With r²SCAN+rVV10, we obtain for Ge<sub>2</sub>MgSe<sub>5</sub> [No. 17] a magnetic moment of 0.00 μB/atom.

With r²SCAN, we obtain for Hf<sub>3</sub>N<sub>6</sub>W [No. 33] a formation energy of -1.35 eV/atom.

Calculations on O<sub>8</sub>Os<sub>3</sub>Re [No. 71] with r²SCAN yield a density of 11.32 g/cm³, a cohesive energy of 5.70 eV/atom and a states at Fermi level of 0.30 per eV per atom.

With r²SCAN, we obtain for Ca2Cu5Co4AuGe4O24 [P222] a formation energy of -1.41 eV/atom.